First-principles data

famatinite Cu3SbS4 (space group I-42m), r2SCAN structure by LAK (remark: its Fermi surface is small, so slight doping could change this greatly; it has a gap, or nearly one, in some functional, so may be no metal) => product ρλ of resistivity and mean free path (constant mean free path, along a) 235 ×10⁻¹⁶ Ω m², product ρλ of resistivity and mean free path (constant mean free path, along c) 290 ×10⁻¹⁶ Ω m², product ρλ of resistivity and mean free path (constant mean free path, from the conductivity's mean over directions) 251 ×10⁻¹⁶ Ω m²
LaPdAs (lanthanum palladium arsenide) (space group P63/mmc, No. 194), relaxed using the r2SCAN functional by LAK (remark: its Fermi surface is small, so slight doping could change this greatly) => product ρλ of resistivity and mean free path (constant mean free path, along a) 135 ×10⁻¹⁶ Ω m², product ρλ of resistivity and mean free path (constant mean free path, along c) 499 ×10⁻¹⁶ Ω m², product ρλ of resistivity and mean free path (constant mean free path, from the conductivity's mean over directions) 178 ×10⁻¹⁶ Ω m²
ZrCu (space group P21/m), r2SCAN structure, axes a < b < c by r2SCAN + spin-orbit coupling (remark: the lattice has imaginary phonons at 295 K in one or more functionals) => product ρλ of resistivity and mean free path (constant mean free path, from the conductivity's mean over directions) 15.4 ×10⁻¹⁶ Ω m²
Mo6SbS8 (space group R-3), r2SCAN structure by PBEsol => product ρλ of resistivity and mean free path (constant mean free path, along a) 65.8 ×10⁻¹⁶ Ω m², product ρλ of resistivity and mean free path (constant mean free path, along c) 26.1 ×10⁻¹⁶ Ω m², product ρλ of resistivity and mean free path (constant mean free path, from the conductivity's mean over directions) 43.6 ×10⁻¹⁶ Ω m²